When CaOsCoC2 (I-4m2) is calculated with r2SCAN+rVV10, the density of states within about 0.2 eV of the Fermi level is 0.427 states/eV per atom.
We ran N12 on Fe6GaSn (P-6m2) and found that its density of states within about 0.2 eV of the Fermi level is 0.556 states/eV per atom, its spin polarisation near the Fermi level is -32.62 % and its largest spin moment on one atom is 2.119 μB.